Computed values

According to r2SCAN+rVV10 with HSE06 band edges, Pm-3m LuPd(110) on F-43m ZnSe(110) (remark: this method failed a lab check: a barrier's change between two metals on one substrate) has an n-type Schottky barrier of 0.59 eV and a p-type Schottky barrier of 1.75 eV.
At the r2SCAN+rVV10 with HSE06 band edges level, P63/mmc WSe2(0001) on I41/a BaAu2O4(110) shows a VBO (WSe2 − BaAu2O4) of 0.41 eV and a CBO (WSe2 − BaAu2O4) of -1.18 eV.
According to r2SCAN with hybrid band edges, amorphous Be2Nd2O5 on GaN (remark: a learned potential made the glass; 4f levels left out) has a valence band offset (barrier for holes from GaN into Be2Nd2O5) of 1.093 eV.
According to HSE06 + spin-orbit coupling, the In0.4375Ga0.5625As0.3125Sb0.6875/HgZnTe (25% Hg) heterojunction on a (110) GaSb substrate has a VBO (In0.4375Ga0.5625As0.3125Sb0.6875 − Hg0.25Zn0.75Te) of 0.425 eV, a calculated bandgap of In0.4375Ga0.5625As0.3125Sb0.6875 of 0.273 eV and a calculated bandgap of Hg0.25Zn0.75Te of 1.288 eV.
According to r2SCAN+rVV10, Sr3Ti2O7 (001) [I4/mmm] covered by Sb (0001) [R-3m] has a shortest film–substrate distance of 3.47 Å and an interface dipole of 0.65 eV.
According to r2SCAN+rVV10, InGaP2 (112) [P-4m2] [zincblende (110)] covered by CuInS2 (110) [I-42d], coincidence cell 2 has an interfacial separation energy per unit area of 1.51 J/m², a shortest cross-interface distance d_min of 2.24 Å and an interface dipole of 0.13 eV.
At the r2SCAN+rVV10 with HSE06 band edges level, I-42d CuAlSe2(110) on P21/m PbTi3O7(100) shows a VBO (CuAlSe2 − PbTi3O7) of 0.99 eV and a CBO (CuAlSe2 − PbTi3O7) of 0.02 eV.
According to r2SCAN+rVV10 with HSE06 band edges, Ba2ZnSb2 (110) [Ibam] on a RbSmO2 (10-14) [R-3m] substrate (remark: 4f levels left out) has a VBO (Ba2ZnSb2 − RbSmO2) of 2.79 eV and a CBO (Ba2ZnSb2 − RbSmO2) of -1.48 eV.
At the r2SCAN+rVV10 with HSE06 band edges level, the ScNi2 (111) [Fd-3m]/NaNO3 (0001) [R-3c] interface (remark: this method failed a lab check: a barrier's change between two metals on one substrate) shows an n-type Schottky barrier of 0.86 eV and a p-type Schottky barrier of 4.28 eV.
According to r²SCAN, B_Ge at the NiGe(010)/Ge(001) interface (1.55 × 10¹⁴ atoms per square centimeter) (remark: the Fermi level reaches a band edge; an idealized interface; this method failed its lab check) has an n-SBH shift relative to the undoped interface of 0.04 eV.
At the r2SCAN+rVV10 with HSE06 band edges level, a film of Rh (111) on LiTaO3 (10−10) (lithium niobate type) shows an n-type Schottky barrier of 1.87 eV.
According to r2SCAN+rVV10, bilayer CdPSe3 (remark: this method failed a lab check: work of separation) has a reversible work of separation per unit interface area of 0.25 J/m².
According to r2SCAN+rVV10, BaTiO3 (110) [P4mm] covered by MoO3 (100) [Pnma] has a work of separation (WoS) of 0.33 J/m², a shortest film–substrate distance of 2.80 Å and an interface dipole of 0.32 eV.
At the r2SCAN with HSE06 band edges level, O-terminated diamond (111) with a Cu overlayer (remark: this method failed its lab check) shows an n-type Schottky barrier of 4.00 eV and a p-type Schottky barrier of 1.29 eV.
According to r2SCAN+rVV10, CoSi2 (111) [Fm-3m] covered by CoSn2 (100) [I4/mcm] has a work of separation (WoS) of 1.84 J/m², a shortest film–substrate distance of 2.38 Å and a contact potential difference Φ(CoSn2) − Φ(CoSi2) of -0.85 eV.
At the r2SCAN+rVV10 level, a film of Zn (0001) on MgWO4 (−111) (wolframite type) (remark: this method failed a lab check: a work of adhesion's change between two substrates) shows an interfacial cleavage energy of 0.40 J/m², a work of adhesion (capped at twice the metal surface energy) of 0.40 J/m² and a contact angle θ of 108 degrees.
According to r2SCAN+rVV10 with HSE06 band edges, Bi2O2Se (101) [I4/mmm] on a CaF2 (111) [Fm-3m] substrate has a VBO (Bi2O2Se − CaF2) of 4.97 eV.
According to r2SCAN+rVV10, I41/a CaWO4(001) on P63/mmc YCuO2(10-10) has a work of separation (WoS) of 0.88 J/m², a shortest film–substrate distance of 2.28 Å and an interface dipole of 0.28 eV.
At the r2SCAN with HSE06 band edges level, c-BN (110) with a WC overlayer (remark: this method failed its lab check) shows an n-type Schottky barrier of 3.15 eV and a p-type Schottky barrier of 2.63 eV.
According to r2SCAN+rVV10, Fm-3m PaAs(100) on C2/m As2Te3(100) has a shortest film–substrate distance of 3.07 Å and an interface dipole of -0.79 eV.
At the a dielectric-dependent hybrid + spin-orbit coupling level, KTaO3/Sr0.5Ca0.5SnO3 on Sr0.5Ca0.5SnO3(001) (remark: this method failed a lab check: barrier for electrons) shows a CBO (Sr0.5Ca0.5SnO3 − KTaO3) of 0.360 eV.
According to r2SCAN+rVV10, a film of W (110) on PdSi (111) (MnP type) has an interfacial separation of 1.97 Å.
At the r2SCAN+rVV10 with HSE06 band edges level, I41md NbAs(001) on Ia-3 Ho2O3(100) (remark: this method failed a lab check: a barrier's change between two metals on one substrate; 4f levels left out) shows an n-type Schottky barrier of 1.93 eV and a p-type Schottky barrier of 3.61 eV.
According to r2SCAN+rVV10 with HSE06 band edges, the Pt (100) [Fm-3m]/Cu2ZnGeTe4 (001) [I-4] interface (remark: this method failed a lab check: a barrier's change between two metals on one substrate) has an n-type Schottky barrier of 0.11 eV and a p-type Schottky barrier of 0.28 eV.